Calculated properties

Within LAK on r2SCAN geometries, an In atom (neighbours O at 2.05, 2.10, 2.12, 2.14 and 2.19 Å; nearest metal Ga at 3.09 Å; 3.77 Å from the defect) at an O vacancy holding one H (charge 0; as H on metal; the missing O was bonded to 1 In, 1 Ga and 2 Zn; nearest metals Zn at 1.9 Å, Ga at 1.9 Å, Zn at 2.4 Å, In at 2.4 Å and Ga at 2.6 Å) in amorphous In-Ga-Zn oxide (In:Ga:Zn = 3:2:1) (remark: not checked against measurements; a learned potential made the glass; the isotropic part lacks core polarization; this form is never the stable one in HSE06) is found to have an isotropic ¹¹⁵In hyperfine coupling of 29.1 MHz, a principal ¹¹⁵In hyperfine value (smallest in size) of 27.0 MHz, a principal ¹¹⁵In hyperfine value (middle in size) of 27.1 MHz and a principal ¹¹⁵In hyperfine value (largest in size) of 33.2 MHz. Within r2SCAN+rVV10, a single Au adatom on Cu(111) under 3% of biaxial tension is found to have a distance to the nearest Cu atom (at the easiest hop's saddle) of 2.44 Å, a height above the clean surface's outermost atom (at the easiest hop's saddle) of 1.93 Å, a Bader charge (at the easiest hop's saddle) of -0.36 e and a magnitude of its Hirshfeld spin moment (at the easiest hop's saddle) of 0.00 μB. Within RPBE, volume diffusion of Y in fcc Ir (remark: the same calculation in r2SCAN missed its lab check) is found to have a migration barrier of the pair of substitutional Y and a vacancy on Ir sites of 2.33 eV. the transition state in the aqueous cleavage of the Si-Si bond of SiH(SiH3)2-SiH3 (a cluster model of silicon) by water (2 further explicit waters, in pure water, direct path with no adduct; at this point: Si-O forms, Si-Si breaks and H transfer) was studied in B3LYP-D4/C-PCM, where its Si-Si distance (bond to the leaving group) equals 3.132 Å, its magnitude of the imaginary frequency equals 73 cm-1, its Si-O distance (forming bond) equals 1.715 Å and its angle between the forming bond and the bond to the leaving group equals 79 degrees. Within rev-vdW-DF2, cyclo[C(CH2CH3)CH2CH2CH2CH2] adsorbed on Co/Si-terminated CoSi2(110) (remark: this method missed its lab check) is found to have a formation energy (against CH4(g) and H2(g)) of 4.61 eV. Within LAK on r2SCAN geometries, an O atom (bonded to 3 Ga; 2.75 Å from the defect) at interstitial H (charge -1; as a hydroxyl; nearest metals Ga at 2.3 Å, Ga at 2.5 Å, Ga at 2.6 Å, Ga at 2.7 Å and Ga at 2.9 Å) in amorphous In-Ga-O with In:Ga = 1:5 (remark: such values missed their lab check; a learned potential made the glass; metals trap two of the electrons, and in HSE06 such forms are almost never as stable as charge +1; includes a lasting rearrangement of the glass) is found to have a quadrupole coupling C_Q of ¹⁷O of 6.30 MHz. Within B3LYP-D4/C-PCM, the third intermediate in the aqueous cleavage of the Si-Sb bond of SiF3-SbH2 (a cluster model of antimony-doped silicon) by F⁻ (3 further explicit waters, etchant at 1 mol/L, associative path; at this point: with the bond broken and a new group on the center) is found to have a Si-Sb distance (bond to the leaving group) of 6.422 Å, a Si-O distance (new bond) of 1.704 Å and an angle between the new bond and the bond to the leaving group of 4 degrees. Within r2SCAN + transition-state theory, H at V_O in a-InGaSnZnO (In:Ga:Sn:Zn = 2:1:1:2 at.) (mean over sites) (remark: a learned potential made the glass; not checked against measurements) is found to have a log10 of the lowest-barrier hop's rate per second (charge +1, H moves among the metals, at 100 °C) of -6.2, a log10 of the lowest-barrier hop's rate per second (charge +1, H moves among the metals, at 250 °C) of -0.5 and a log10 of the lowest-barrier hop's rate per second (charge +1, H moves among the metals, at 400 °C) of 2.7. Random substitution of tantalum by iridium in Ta [Im-3m, cubic] (3.0 per 100 lattice sites) was studied in GGA-PBEsol, where its density equals 17.3 g/cm³ and its volume change from the perfect crystal with as many sites (uncertain by 0.5 points or more) equals -0.9 %. Within HSE06 hybrid DFT, Sr on As's site in As2Se3 [C2/m] (on the 4i site with 3 Se neighbours at a mean 2.47 Å, with the pure elements as reservoirs) (remark: not checked against measurements) is found to have a formation energy with Fermi level in mid gap of -3.71 eV, a most stable charge with Fermi level in mid gap of -1 e, a formation energy with Fermi level at valence band top (charge +1) of -3.36 eV and a formation energy with Fermi level at valence band top (charge -1) of -3.19 eV. Within r2SCAN molecular dynamics, one impact of a neutral 25 eV Ar atom on m-HfO2(-111) fluorinated to 18.3 F atoms/nm² (incident at 75° from the normal, on a line that passes 0.66 Å from F 1.8 Å above the top and 1.29 Å from F 1.0 Å above the top, slab at 0 K, depths below the host's highest atom, negative above it) (remark: one trajectory, not a mean) is found to have a distance from the projectile to its nearest atom (at 1.2 fs) of 3.25 Å, a distance from the projectile to its nearest atom (at 7.1 fs) of 2.86 Å, a distance from the projectile to its nearest atom (at 13 fs) of 2.58 Å, a distance from the projectile to its nearest atom (at 18.9 fs) of 2.47 Å, a distance from the projectile to its nearest atom (at 24.9 fs) of 2.53 Å and a distance from the projectile to its nearest atom (at 30.8 fs) of 2.76 Å. an O-vacancy defect with SH added, near the a-SiO2/a-InGaZnO4 heterointerface (1.3 Å into the amorphous InGaZnO4 from interface 1) was studied in HSE06 hybrid DFT (remark: one site in one model; the passivant doesn't stay bonded at the defect; this method missed its lab check), where its isotropic S-33 hyperfine coupling of the atom with the most spin (charge state +6) equals 23.4 MHz. Within HSE06-D3(BJ)//r2SCAN+rVV10, the etch step (*N)SiF3 + CF4(g) → *N(CF3) + SiF4(g) (CF4 breaking the last Si-N back bond; once the site has reacted with 2 HF; the site also has a dative bond) on NH2/NH-terminated β-Si3N4(0001) (6.0 and 6.0 nm⁻², respectively) (1.50 nm² cell) (remark: not checked against measurements; the reference surface relaxed to a lower form) is found to have an adsorption energy before reaction (negative if bound) of -0.14 eV and a reaction energy (from the separated reactants to the separated products) of -0.06 eV. An O atom (bonded to 2 Ga and 1 Zn; 2.80 Å from the defect) at an O vacancy holding two H (charge 0; as two H on metals; the missing O was bonded to 1 Ga and 2 Zn; nearest metals Ga at 1.9 Å, Zn at 1.9 Å, Zn at 2.1 Å, Zn at 3.1 Å and Ga at 3.3 Å) in amorphous In-Ga-Zn oxide (In:Ga:Zn = 1:1:2) was studied in HSE06 on r2SCAN geometries (remark: such values missed their lab check; a learned potential made the glass), where its quadrupole coupling C_Q of ¹⁷O equals 4.22 MHz. Within B3LYP-D4/C-PCM, INT2 for V–O cleavage by HF in the V2O5 cluster model VO(OH)2-OVO(OH)2 in aqueous solution (3 further explicit waters, etchant at 1 mol/L, a path on which the metal first binds the new group; at this point: with the bond whole and a new group other than water on the metal) is found to have a V-O distance (bond to the leaving group) of 1.851 Å, a V-F distance (new bond) of 1.809 Å and an angle between the new bond and the bond to the leaving group of 108 degrees. gaseous Ti(OMe) (name: methoxotitanium) was studied in G0W0@ωB97X-D3(BJ)//ωB97X-D3(BJ) (remark: not checked against measurements; a ground state's spin is unsure), where its binding energy of occupied level 1 (counted from the highest, with levels of like energy grouped) equals 6.5 eV, its binding energy of occupied level 2 (counted from the highest, with levels of like energy grouped) equals 6.8 eV, its binding energy of occupied level 3 (counted from the highest, with levels of like energy grouped) equals 10.2 eV, its binding energy of occupied level 4 (counted from the highest, with levels of like energy grouped) equals 14.8 eV, its binding energy of occupied level 5 (counted from the highest, with levels of like energy grouped) equals 14.9 eV and its binding energy of occupied level 6 (counted from the highest, with levels of like energy grouped) equals 15.0 eV. The band of the rock of CH3 bonded to N (mixed with the N-C stretch of CH2 bonded to C and N; the higher in wavenumber of 2 such; 2 modes per cell) at the reacting site after the step Ge-H* + Hf(NEtMe)4 → Ge-Hf(NEtMe)3* + HNEtMe on Ge(100)-(2×1), with one H on each dimer atom (1.3 nm² cell) was studied in r2SCAN+rVV10 (remark: the product may have lower forms), where its harmonic wavenumber (intensity-weighted mean) equals 1254 cm-1. Within rev-vdW-DF2 on r2SCAN+rVV10 geometries, the reaction Si-Si + NH3 → Si-NH2 + H-Si of one molecule with one Si-Si bond in a-SiOₓ (x = 1.75, Si40O70 model) (lowest found in a search over such bonds) (remark: barely checked against measurements; the glass is a bond-switching model; probably about 0.2 eV too low, to judge by coupled cluster on molecules) is found to have a transition-state energy (relative to the free gas and the empty glass) of 1.29 eV. gaseous AsCl2(NiPr2)⁻ (doublet, anion of: dichloro(diisopropylamino)arsine) was studied in ωB97X-D3(BJ), where its As-Cl distance (center to ligand) equals 2.524 Å, its As-N distance equals 1.804 Å, its Cl-As-Cl angle equals 160 degrees and its Cl-As-N angle equals 93 degrees. Within PBE0-D3(BJ)/SMD//B3LYP-D4, OH⁻-induced splitting of the Zr–N bond in the oxidized zirconium nitride surface model ZrF3-NHZr(OH)3 under aqueous conditions (3 further explicit waters, etchant at 1 mol/L, hydrolysis) (remark: this method missed its lab check; includes the metal's uptake of water; the metal may hold too few waters; forms with a further bridge, which can be much lower, were left out) is found to have a Gibbs energy of the reactant complex relative to the separated reactants (25 °C) of -194.5 kJ/mol. the aqueous cleavage of the B-N bond of B(NH2)(OH)-NHB(NH2)2 (a cluster model of boron nitride) by water (helped by H3PO4) (3 further explicit waters, etchant at 1 mol/L, associative path) was studied in PBE0-D3(BJ)/SMD//B3LYP-D4 (remark: this method missed its lab check; in ωB97M-V/SMD it lies below a neighboring minimum, so is no barrier from that side), where its Gibbs energy of the second transition state relative to the separated reactants (H transfer, 25 °C) equals -15.2 kJ/mol. Within RPBE, O diffusion along the Σ5(310)[001] symmetric tilt GB in bcc Nb (remark: the same calculation in r2SCAN missed its lab check) is found to have an energy of the substitutional O above the most stable state of O there of 1.23 eV and an energy of the interstitial O above the most stable state of O there of 0.00 eV. Within r2SCAN meta-GGA, Nb-doped Σ11 (113)[1-10] symmetric tilt grain boundary in fcc Rh (one solute atom per 0.84 nm²) (remark: not checked against measurements) is found to have a free-surface segregation energy from a substitutional site in bulk Rh (negative if bound) (solute left where the cleavage finds it) of -0.06 eV. Within G0W0@ωB97X-D3(BJ)//ωB97X-D3(BJ), gaseous ScCl2(SH) (name: dichloro(sulfanyl)scandium) (remark: not checked against measurements) is found to have a binding energy of occupied level 1 (counted from the highest, with levels of like energy grouped) of 10.4 eV, a binding energy of occupied level 2 (counted from the highest, with levels of like energy grouped) of 11.1 eV, a binding energy of occupied level 3 (counted from the highest, with levels of like energy grouped) of 11.9 eV, a binding energy of occupied level 4 (counted from the highest, with levels of like energy grouped) of 12.3 eV, a binding energy of occupied level 5 (counted from the highest, with levels of like energy grouped) of 12.7 eV and a binding energy of occupied level 6 (counted from the highest, with levels of like energy grouped) of 13.3 eV. An O atom (bonded to 2 In, 1 Ga and 1 Zn; 3.49 Å from the defect) at an O vacancy holding one H (charge +1; as H on metal; the missing O was bonded to 2 In and 1 Ga; nearest metals In at 1.8 Å, In at 2.2 Å, Ga at 2.8 Å, In at 3.2 Å and In at 3.6 Å) in amorphous In-Ga-Zn oxide (In:Ga:Zn = 10:1:1) was studied in LAK on r2SCAN geometries (remark: such values missed their lab check; a learned potential made the glass), where its quadrupole coupling C_Q of ¹⁷O equals 3.60 MHz. Within ωB97M-V/SMD//B3LYP-D4, the first transition state for Si-Ge bond cleavage by HF with H3O⁺ in the SiGe cluster model Si(GeH3)2(OH)-GeH3 in water (3 further explicit waters, etchant at 1 mol/L, its parts already together, associative path; at this point: Si-F forms and H transfer) is found to have a Si-Ge Wiberg bond order (bond to the leaving group) of 0.97, an intrinsic atomic orbital charge on the central Si of 0.54 e, an intrinsic atomic orbital charge on the leaving Ge of 0.27 e and a Si-F Wiberg bond order (forming bond) of 0.16. Within r2SCAN meta-GGA, a Zn atom (with a share of the trapped electrons; neighbours O at 1.95, 1.96 and 2.07 Å; nearest metal Zn at 2.45 Å; 1.98 Å from the defect) at an O vacancy holding one H (charge -1; as H on metal; the missing O was bonded to 1 Ga and 3 Zn; nearest metals Zn at 1.7 Å, Ga at 1.9 Å, Zn at 1.9 Å, Zn at 2.0 Å and Zn at 3.5 Å) in amorphous Ga-Zn-O with Ga:Zn = 1:2 (remark: a learned potential made the glass; it may ionize in a larger cell; metals trap two of the electrons, and in HSE06 such forms are almost never as stable as charge +1) is found to have a gain of s electrons in the atom's sphere (relative to the same atom without the defect) of 0.08. Within r2SCAN+rVV10, a polar Pca2_1 ZrO2(001) slab between the Ti faces of two TiN(111) electrodes shorted together (8 cation planes thick, rock-salt TiN strained to fit the film, abrupt single-domain model, polarization counted from cubic fluorite, polarized from bottom to top, with one O moved from the film's outermost layer into the electrode at the top interface, one per 80 Å², neutral cell, planes counted from the interface that the polarization points away from) (remark: not checked against measurements; an electrode reconstructed; the defect may be spread over several sites) is found to have a defect-induced band shift relative to the Fermi level in cation plane 1 of 0.01 eV, a defect-induced band shift relative to the Fermi level in cation plane 2 of 0.04 eV, a defect-induced band shift relative to the Fermi level in cation plane 3 of 0.07 eV, a defect-induced band shift relative to the Fermi level in cation plane 4 of 0.10 eV, a defect-induced band shift relative to the Fermi level in cation plane 5 of 0.13 eV and a defect-induced band shift relative to the Fermi level in cation plane 6 of 0.16 eV. Within rev-vdW-DF2, S absorbed interstitially just beneath the NiSi(010) surface with Ni/Si termination (axes b < a < c, 1.7 S atoms/nm², most stable site 2.15 to 4.3 Å deep) (remark: metastable, as a structure with a displaced host atom lies over 1 eV lower) is found to have a largest displacement of a host atom of 1.18 Å and a strain energy of the host lattice of 3.55 eV. N on O's site next to a vacancy of In in InGaZnO4 [P2/m] (Ga and Zn ordered in rows, charge +1, spin 1/2, on the In site with 6 O at a mean 2.19 Å and the O site with 1 Ga and 3 In at a mean 2.15 Å, about C1 symmetry, nucleus: Zn with 4 O at 1.93 to 2.16 Å, 3.84 Å from the atom with the most spin) was studied in r2SCAN on HSE06 geometries, where its quadrupole coupling eQVzz/h of ⁶⁷Zn equals 30.2 MHz and its net spin on the atom (in its Voronoi cell) equals 0.003 electrons. Within harmonic transition-state theory on optB88-vdW//rev-vdW-DF2, Al(C2H5)3* → Al(C2H5)2* + C2H5* on the (110) face of RhAl, Al/Rh-terminated, with 3.0 PF3 nm⁻² preadsorbed (1.01 nm² cell) (remark: the same calculation in rev-vdW-DF2 missed its lab check on clean surfaces' barriers; a bond is so stretched that an adsorbate may be little more than its pieces; the layer rearranges into a higher form than its reference, and a lower one may exist; an adsorbed state may be short-lived; it may split as it lands; may be too fast, as any rise to the separated fragments isn't counted) is found to have a log10 of the forward rate constant in s⁻¹ (200 °C) of 9.8, a log10 of the forward rate constant in s⁻¹ (300 °C) of 10.3 and a log10 of the forward rate constant in s⁻¹ (400 °C) of 10.6. gaseous AsMe2(SMe) (name: (methanethiolato)dimethylarsine) was studied in binary-encounter-Bethe (BEB) theory on G0W0 levels//ωB97X-D3(BJ) (remark: not checked against measurements), where its total electron-impact ionization cross section at 10 eV equals 0.536 Å², its total electron-impact ionization cross section at 12 eV equals 1.64 Å², its total electron-impact ionization cross section at 15 eV equals 3.84 Å², its total electron-impact ionization cross section at 20 eV equals 8.23 Å², its total electron-impact ionization cross section at 30 eV equals 14.0 Å² and its total electron-impact ionization cross section at 50 eV equals 18.0 Å².